AlGa<sub>5</sub>Se<sub>3</sub>S<sub>3</sub>, 2D sheet; PBE+D3; enthalpy of mixing from the two-dimensional end members Ga<sub>2</sub>SeS and Al<sub>2</sub>SeS of the same structure type -4.567 meV atom⁻¹